DFT results

gaseous cyclo[C(CH(CH3)2)CH2CH2C(CH3)CHCH] by PBE0-D3(BJ) → dipole moment 0.68 D, HOMO energy -5.70 eV, calculated HOMO-LUMO gap 5.22 eV, zero-point energy 617.3 kJ/mol, standard entropy at 298 K 418 J/(mol K)
gaseous TaF5(SMe2), name: (dimethyl sulfide)pentafluorotantalum by ωB97M-V//ωB97X-D3(BJ) → Ta 5d share of the extra electron's orbital in the relaxed anion 68 %, F 2p share of the extra electron's orbital in the relaxed anion 17 %, share of the extra electron's orbital in the relaxed anion that lies outside the free atoms' occupied shells 9 %, root-mean-square radius of the extra electron's orbital in the relaxed anion 1.6 Å
Si–O bond breaking by HF(aq) in the oxide of SiGe modeled as a SiF3-OGe(OH)3 cluster, 3 additional explicit water molecules, 1 M etchant, associative mechanism by PBE0-D3(BJ)/SMD//B3LYP-D4 (remark: this method missed its lab check) → Gibbs energy of the reactant complex relative to the separated reactants (25 °C) 13.4 kJ/mol, Gibbs energy of the first transition state relative to the separated reactants (Si-F forms, 25 °C) 31.9 kJ/mol, Gibbs energy of the first intermediate relative to the separated reactants (adduct, 25 °C) -6.7 kJ/mol, Gibbs energy of the second transition state relative to the separated reactants (Si-O forms and H transfer, 25 °C) 19.7 kJ/mol, Gibbs energy of the second intermediate relative to the separated reactants (adduct, 25 °C) 5.9 kJ/mol, Gibbs energy of the third transition state relative to the separated reactants (H transfer, 25 °C) 5.9 kJ/mol
alpha-germanium, substitutional cadmium (Cd_Ge), -2 charge state, excluding phonon scattering by free carriers by HSE06 (partly with r2SCAN force constants) + T-matrix and Boltzmann transport (remark: the same calculation in r2SCAN missed its lab check on dopants that give free carriers) → lattice thermal conductivity at 300 K (1e17 defects/cm³) 66.4 W/(m K), lattice thermal conductivity at 300 K (1e18 defects/cm³) 65.2 W/(m K), lattice thermal conductivity at 300 K (1e19 defects/cm³) 58.2 W/(m K), lattice thermal conductivity at 300 K (1e20 defects/cm³) 39.6 W/(m K), lattice thermal conductivity at 300 K (1e21 defects/cm³) 17.7 W/(m K)
silicon (100) surface, initially bare with p(2×2) buckled dimers, with 16.9 × 10¹⁴ F atoms/cm² adsorbed, 1.18 nm² supercell by r2SCAN+rVV10 (remark: a rebuilt layer, which a real surface needn't reach; from a provisional projection) → mean ICOHP of the intact back bonds to Si before the modification (lifted surface Si bonded to 3 F of the added atoms) -5.71 eV, mean ICOHP of the intact back bonds to Si after the modification (lifted surface Si bonded to 3 F of the added atoms) -5.92 eV
C2H3F⁺ + F dissociation channel of the isolated, rearranged CHF2CH2⁺ ion, parent molecule: 2,2-difluoroethyl radical by ωB97M-V//ωB97X-D3(BJ) (remark: not checked against measurements) → dissociation energy at 0 K 4.91 eV
Mo self-diffusion along the Σ5 (210)[001] symmetric tilt grain boundary in bcc Mo by RPBE (remark: the same calculation in r2SCAN missed its lab check) → formation energy of the Mo vacancy 0.51 eV
transfer of the cyclo-CH2CH2CHCHCH2CHCHCH ligand from the Cu adatom of Cu(cyclo-CH2CH2CHCHCH2CHCHCH)* to the Cu(111) surface by rev-vdW-DF2 (remark: this method missed its lab check; DFT didn't follow the whole path) → activation barrier from the adsorbed reactant 0.72 eV
hydroxylated (101) face of α-cristobalite (SiO2) bearing 4.9 Q³ silanols per nm², etch step (*O)3Si(OCH3) + HF(g) → (*O)2SiF(OCH3) + *OH (HF breaking the Si-O back bond), cell area 1.63 nm² by HSE06-D3(BJ)//r2SCAN+rVV10 with a CCSD(T) cluster correction (remark: r2SCAN+rVV10 missed its lab check on barriers) → activation barrier (from the adsorbed state) 1.76 eV, transition-state energy (relative to the separated reactants) 1.10 eV, reverse barrier 0.71 eV
chlorine interstitial defect in a-Ga-Zn-O, Ga/Zn = 2/1, where the charge -1 state is a chloride ion with Cl bound to one Zn at 2.32 Å and another at 2.73 Å, Fermi energy at the conduction band edge, relative to half a Cl2 molecule by HSE06 (relaxed in HSE06) (remark: a learned potential made the glass; not checked against measurements; one site in one model) → formation energy (charge -1) -1.51 eV
OH-terminated wurtzite ZnO(0001) with a bridging hydroxyl density of 5.6 nm⁻², tetrakis(dimethylamido)hafnium adsorbed, supercell area 1.08 nm², p_gas = 10 Pa by transition-state theory on r2SCAN+rVV10 (remark: not checked against measurements; includes a rearrangement of the surface; the polar slab has an unscreened field) → log10 of the equilibrium fractional coverage by the intact molecule, ignoring reactions (250 °C) 0.0
amorphous In-Ga-Zn-O (In:Ga:Zn = 1:2:1), O atom (bonded to 1 In, 2 Ga and 1 Zn; 2.84 Å from the defect) at interstitial H (charge -1; as H on metal; nearest metals Zn at 1.8 Å, In at 1.9 Å, Zn at 2.8 Å, Ga at 3.0 Å and Zn at 3.2 Å) by r²SCAN (remark: such values missed their lab check; a learned potential made the glass; usually not the lowest form at this charge; includes a lasting rearrangement of the glass; the sign means little, as η is near 1) → quadrupole coupling C_Q of ¹⁷O -2.19 MHz, field-gradient asymmetry η 0.90
amorphous InGaZnO4 of low density (4.75 g/cm³), O atom (neighbours Ga at 1.84 Å (which has 3 O), In at 2.14 Å (5 O), In at 2.17 Å (5 O); 2.83 Å from the defect) at interstitial H (charge -1; as H on metal; nearest metals Ga at 1.6 Å, Zn at 2.1 Å, Ga at 3.2 Å, Zn at 3.4 Å and In at 3.7 Å) by r2SCAN ΔSCF (remark: not checked against measurements; a learned potential made the glass; usually not the lowest form at this charge; without the cell's charged background, about 0.2 eV higher per unit of positive charge) → core-level O 1s binding-energy shift (relative to its element's mean in the defect-free film) -0.88 eV
wurtzite AlN with Hf on 6.25% of the cation sites and compensating vacancies on 2.08% of the cation sites, (0001) film at -2% biaxial strain, one quasi-random Al44Hf3N48 cell by PBEsol (remark: the same calculation in r2SCAN+rVV10 missed its lab check) → optical permittivity perpendicular to c 4.75, optical permittivity along c 5.02
the reaction Al(C2H5)2* → Al(C2H5)* + C2H5* on Al/Ni-terminated NiAl(110) by rev-vdW-DF2 (remark: this method puts whole depositions too far uphill) → reaction energy (each species adsorbed separately) 0.32 eV
3C-carborundum, nitrogen interstitial (N_i), ground-state configuration in each charge state by DD-r2SCAN (remark: the spin is unsure; not checked against measurements) → relaxation volume (charge +1, Fermi level at the valence band top) 10.4 Å³, relaxation volume (charge +1, Fermi level at the conduction band bottom) 10.1 Å³, slope of the formation energy with tensile biaxial strain in the (001) plane (charge +1, Fermi level at the valence band top, minimum over orientations) -356 meV/%, slope of the formation energy with tensile biaxial strain in the (001) plane (charge +1, Fermi level at the valence band top, maximum over orientations) -37 meV/%, slope of the formation energy with tensile strain under uniaxial stress along [110] (charge +1, Fermi level at the valence band top, minimum over orientations) -189 meV/%, slope of the formation energy with tensile strain under uniaxial stress along [110] (charge +1, Fermi level at the valence band top, maximum over orientations) -6 meV/%